| Formula | Space group | System | Method | Remark | Result |
|---|---|---|---|---|---|
| NbCrCN | P3m1, no. 156 | lattice fixed to that of NbMoCN | rSCAN | doubtful | electronic density of states near the Fermi level (within about 0.2 eV) 0.514 states/eV per atom; ⟨v$_F$⟩ 2.303 10⁵ m/s |
| CuPt-type Ga$_2$AsSb | - | uniaxial strain ∥ [0001]: -1.5% | r²SCAN | doubtful | electronic density of states near the Fermi level (within about 0.2 eV) 0.011 states/eV per atom |
| cubic perovskite BaMoO$_3$ | Pm$\bar{3}$m, no. 221 | at 4 GPa | r²SCAN | - | electronic density of states near the Fermi level (within about 0.2 eV) 0.369 states/eV per atom |
| L11 PtCu | R-3m | +2% uniaxial strain along [0001] | r²SCAN | - | electronic density of states near the Fermi level (within about 0.2 eV) 0.400 states/eV per atom; ⟨v$_F$⟩ 8.134 10⁵ m/s |
| CrMoN$_2$ | P$\bar{3}$m1, no. 164 | - | revPBE | - | electronic density of states near the Fermi level (within about 0.2 eV) 0.648 states/eV per atom; ⟨v$_F$⟩ 4.523 10⁵ m/s |
| SnPtSe$_4$ | P3m1, no. 156 | lattice fixed to that of SnPtS$_4$ | PBE+rVV10L | - | electronic density of states near the Fermi level (within about 0.2 eV) 0.140 states/eV per atom |
| BiSe | Fm-3m | at 3 GPa | PBE | - | electronic density of states near the Fermi level (within about 0.2 eV) 0.724 states/eV per atom; ⟨v$_F$⟩ 9.889 10⁵ m/s |
| CuAuSn$_8$ | C222, no. 21 | - | PW91 | doubtful | electronic density of states near the Fermi level (within about 0.2 eV) 0.488 states/eV per atom |